Ga-Zn-O in the amorphous phase (Ga:Zn at. ratio 1:1), O atom (bonded to 2 Ga and 2 Zn; 3.73 Å from the defect) at interstitial H (charge +1; as a hydroxyl; nearest metals Ga at 2.4 Å, Zn at 2.6 Å, Zn at 2.6 Å, Ga at 2.6 Å and Zn at 2.7 Å)
functional: HSE06 on r²SCAN geometries
remark: such values missed their lab check; a learned potential made the glass
quadrupole coupling C_Q of ¹⁷O: 3.94 MHz